First-principles data

Formula & System & Method & Remark & 6th-to-2nd-layer segregation energy, negative when segregation is favoured [eV] & Segregation energy from layer 6 to layer 4, negative if favorable [eV] \\
\hline
bare InAs(111)B-(2×2) & neutral Ga atom on In's site, slab model with a 1.92 nm² lateral cell & r2SCAN+rVV10 & this method missed its lab check & -0.15 & 0.09 \\